Task: estimate the DFT-PBE result for SrCu2P4 (No. 139).
Answer: total magnetic moment per atom 0.00 μB per atom

Task: estimate the r²SCAN+rVV10 result for Cs2CrF6 (No. 139) (remark: the magnetic order is undecided).
Answer: total magnetic moment per atom 0.22 μB per atom